Computed values

At the PBEsol level, the (11-20) surface of GaAlNP (P3m1) (5.2 Å film) shows a CBM depth below vacuum of 4.42 eV.